First-principles data

Q: What does r²SCAN give for a (107)-oriented Ni2Pt7 surface [I4/mmm]?
A: The surface energy is 1.8 J/m2.